Crystal & Symmetry & System & Method & Result \\
\hline
Fe$_2$Mn$_5$CoAl$_4$ & I4mm & - & MACE-MPA-0 (machine-learned potential) & volume 12 Å³/atom \\
Sn2Zn3SeTe4 & R-3m & - & rVV10 & volume 27 Å³/atom \\
β1-Cu$_3$Al & Fm$\bar{3}$m & +1% equibiaxial strain in (111) & LDA (VWN) & density of states within about 0.2 eV of the Fermi level 0.268 states/eV per atom; mean Fermi velocity 11.78 10⁵ m/s \\
AlGa4NPAs3 & Cm & - & GW (G₀W₀@HSE06) & calculated band gap 1.3 eV \\